Calculated properties

compound; symmetry; case; functional; electron affinity [eV]
Bi₃SbSeTe₅; Cm; (010) surface plane, 8.6 Å film; DFT (LDA); 4.51